When unstrained Ga2Se3 (β, Cc) is measured, the band gap is 2.04 eV (77 K, indirect, electroabsorption). monoclinic gallium sesquiselenide (+5.4% [100]/[010] shear strain) was studied in DFT-PBEsol, where its theoretical E_g equals 1.03 eV. Within SevenNet-l3i5 (machine-learned potential), intermetallic CrZn12 (Im-3, cubic) (same cell size and shape as CrAl12) is found to have a bulk modulus of 55 GPa.